Calculated properties

1. Zn3Cd3S2Se4 (space group No. 6), ε_biax = -0.8% in the (001) plane: PET-MAD-S 1.6 (machine-learned potential) strain-induced change in total energy 0.992 meV per atom, average in-plane stress (tensile positive) -0.815 GPa
2. Cd6OTe5 (space group No. 156): MACE-MPA-0 (machine-learned potential) (remark: without LO-TO splitting) maximum zone-center phonon frequency (no LO-TO splitting) 454 cm-1